First-principles data

## GeSi7 (space group Pm), +1.5% shear strain between [010] and [100]
GFN1-xTB (tight binding) results
strain energy: 0.526 meV atom⁻¹
shear stress component: 0.499 GPa

## rhombohedral Ag3AsSe3 (space group No. 161), -3% biaxial strain in the (0001) plane, other dimensions held
PET-MAD-S 1.6 (machine-learned potential) results
strain energy: 9.451 meV atom⁻¹
half-trace of the in-plane stress tensor (compression negative): -2.189 GPa

## Y2InGaO6 (space group P-6m2), -1% biaxial strain in the (0001) plane
MACE-MPA-0 (machine-learned potential) results
strain energy: 1.688 meV atom⁻¹
half-trace of the in-plane stress tensor (compression negative): -2.007 GPa

## hexagonal GaI3O9 (space group No. 173), +1.2% biaxial strain in the (0001) plane
DFT (PBE) results
strain energy: 0.621 meV atom⁻¹
half-trace of the in-plane stress tensor (compression negative): 0.697 GPa

## monoclinic tantalum niobium phosphide TaNbP2 (space group No. 7), +1% biaxial strain in the (001) plane
DFT (PBEsol) results
strain energy: 3.626 meV atom⁻¹
half-trace of the in-plane stress tensor (compression negative): 3.793 GPa

## orthorhombic Al4As3Sb (space group No. 25), -2.4% biaxial strain in the (100) plane, other dimensions held
GFN1-xTB (tight binding) results
strain energy: 13.71 meV atom⁻¹
half-trace of the in-plane stress tensor (compression negative): -4.306 GPa

## GeSiN2O (space group Cm), -1% biaxial strain in the (001) plane
DFT (PBEsol) results
strain energy: 2.425 meV atom⁻¹
half-trace of the in-plane stress tensor (compression negative): -2.730 GPa

## monoclinic Hg2P3Cl (space group No. 15), -0.8% uniaxial strain along [100]
PET-OMAD-S (machine-learned potential) results
strain energy: 0.198 meV atom⁻¹
uniaxial tensile stress (negative in compression): -0.369 GPa

## zinc blende MgS, +1.5% uniaxial strain along [111]
SCAN results
strain energy: 1.340 meV atom⁻¹
uniaxial tensile stress (negative in compression): 1.299 GPa

## hexagonal WMoS2Se2 (space group No. 187), +1.2% biaxial strain in the (0001) plane
MACE-MPA-0+D3(BJ) (machine-learned potential) results
strain energy: 4.727 meV atom⁻¹
half-trace of the in-plane stress tensor (compression negative): 3.188 GPa

## tetragonal ZrSi5N8 (space group No. 82), -0.75% biaxial strain in the (001) plane
DFT-LDA results
strain energy: 0.977 meV atom⁻¹
half-trace of the in-plane stress tensor (compression negative): -1.940 GPa

## monoclinic magnesium zinc oxide MgZn5O6 (space group No. 8), -2% uniaxial strain along [100]
rigid-ion Morse (force field) results
strain energy: 1.368 meV atom⁻¹
uniaxial tensile stress (negative in compression): -1.810 GPa

## tetragonal barium hafnium oxide Ba2HfO4 (space group No. 139), -3% uniaxial strain along [001], other dimensions held
PET-OMat-S (machine-learned potential) results
strain energy: 9.802 meV atom⁻¹
uniaxial tensile stress (negative in compression): -6.497 GPa

## Ba2SnTiO6 (space group Amm2), +1% uniaxial strain along [001]
r2SCAN meta-GGA results
strain energy: 0.848 meV atom⁻¹
uniaxial tensile stress (negative in compression): 1.987 GPa

## tetragonal lanthanum niobium oxide LaNbO4 (space group No. 88), +3% biaxial strain in the (001) plane, other dimensions held
DFT (PBEsol) results
remark: doubtful
strain energy: 21.86 meV atom⁻¹

## trigonal indium aluminum nitride InAl5N6 (space group No. 156), +3.6% shear strain between [1-100] and [11-20]
DFT (PBEsol) results
strain energy: 4.742 meV atom⁻¹
shear stress component: 3.750 GPa

## monoclinic KLiH2O2 (space group No. 6), -3% biaxial strain in the (100) plane
DFT (PBE) results
strain energy: 3.739 meV atom⁻¹
half-trace of the in-plane stress tensor (compression negative): -1.323 GPa

## MgHg4Te5 (space group I-4m2), +2.25% shear strain between [110] and [001]
DFT (PBEsol) results
strain energy: 1.004 meV atom⁻¹
shear stress component: 0.419 GPa

## tetragonal intermetallic Fe6PtCo (space group No. 123), +1.5% biaxial strain in the (110) plane
EAM (force field) results
strain energy: 3.396 meV atom⁻¹
half-trace of the in-plane stress tensor (compression negative): 3.164 GPa

## tetragonal lead barium zirconium oxide PbBaZr2O6 (space group No. 123), +2% uniaxial strain along [100], other dimensions held
DFT (PBE) results
strain energy: 5.194 meV atom⁻¹
uniaxial tensile stress (negative in compression): 5.327 GPa

## monoclinic Ti3SiO8 (space group No. 12), +1.6% biaxial strain in the (001) plane
rigid-ion Morse (force field) results
strain energy: 6.858 meV atom⁻¹
half-trace of the in-plane stress tensor (compression negative): 6.760 GPa

## θ-CuGa2 (space group P4/mmm), -2.25% biaxial strain in the (001) plane, other dimensions held
MACE-MPA-0 (machine-learned potential) results
strain energy: 8.399 meV atom⁻¹
half-trace of the in-plane stress tensor (compression negative): -4.082 GPa

## cubic intermetallic Ni2AgSn (space group No. 225), +2.4% biaxial strain in the (111) plane, other dimensions held
PET-OMat-S (machine-learned potential) results
strain energy: 15.00 meV atom⁻¹
half-trace of the in-plane stress tensor (compression negative): 6.358 GPa

## rhombohedral cobalt iridium nickel silicide CoIrNi2Si8 (space group No. 166), +1% uniaxial strain along [0001]
r2SCAN meta-GGA results
remark: doubtful: it includes the strain energy of another functional's geometry
strain energy: 0.949 meV atom⁻¹